Calculated properties

FeNiSi (space group Pnma) by DFT-PBEsol -> net spin moment 0.50 μ_B/atom